Simulation summary

(010)-oriented ordered Ge₀.₇₅Si₀.₂₅C surface in Cm, #8, film 16.3 angstroms in thickness
functional: r2SCAN
remark: doubtful: it includes the strain energy of another functional's geometry
surface energy γ: 0.93 J/m²

(010)-oriented InScSe₃Zn surface in P2₁/m, #11, film 3.9 angstroms in thickness
functional: HSE06
remark: doubtful: it includes the strain energy of another functional's geometry
surface energy γ: 0.31 J/m²

(100)-oriented Be₂CaN₂ surface in I4/mcm, #140, film 11.1 angstroms in thickness
functional: HSE06
surface energy γ: 2.55 J/m²

(110)-oriented wolframite-type iron(II) molybdate surface, film 10.7 angstroms in thickness
functional: CHGNet 0.3.0 (machine-learned potential)
surface energy γ: 0.85 J/m²

Ti3Cu in P4/mmm, (110) surface, 4.0 Å film
functional: PBEsol
surface energy γ: 1.91 J/m²

(100)-oriented Ca₂MgNi₂ surface in Immm, #71, film 8.3 angstroms in thickness
functional: vdW-DF-cx
remark: doubtful: it includes the strain energy of another functional's geometry
surface energy γ: 1.08 J/m²

(101̄0)-oriented Al₃Ca₃PtSn₂ surface in P6̄2m, #189, film 12.5 angstroms in thickness
functional: LDA
remark: doubtful: it includes the strain energy of another functional's geometry
surface energy γ: 1.03 J/m²

(110)-oriented MgRh₅Ti₄ surface in P4/mmm, #123, film 4.4 angstroms in thickness
functional: PBEsol
surface energy γ: 1.84 J/m²

(100)-oriented Ge₂Ni₂Sc surface in I4/mmm, #139, film 5.8 angstroms in thickness
functional: SevenNet-l3i5 (machine-learned potential)
surface energy γ: 1.18 J/m²

(112̄0)-oriented ordered W₀.₅Mo₀.₅AlN₂ surface in P3m1, #156, film 7.5 angstroms in thickness
functional: r2SCAN
surface energy γ: 1.74 J/m²

(112̄0)-oriented Co₂IrPt surface in R3̄m, #166, film 4.0 angstroms in thickness
functional: SOGGA
remark: doubtful: it includes the strain energy of another functional's geometry
surface energy γ: 2.88 J/m²

Gd2BiO2 in I4/mmm, (100) surface, 3.9 Å film
functional: PBEsol
surface energy γ: 0.94 J/m²

(100)-oriented Ge₂Rh₂Sm surface in I4/mmm, #139, film 8.2 angstroms in thickness
functional: PET-OMat-S (machine-learned potential)
surface energy γ: 1.45 J/m²

(101̄0)-oriented AgAlY surface in P6̄2m, #189, film 12.4 angstroms in thickness
functional: r2SCAN
surface energy γ: 1.36 J/m²

(100)-oriented VW₈ surface in I4/mmm, #139, film 9.4 angstroms in thickness
functional: r2SCAN
surface energy γ: 4.31 J/m²

(110)-oriented Fe₂Pt₂V surface in C2/m, #12, film 9.5 angstroms in thickness
functional: r2SCAN
remark: doubtful: it includes the strain energy of another functional's geometry
surface energy γ: 2.50 J/m²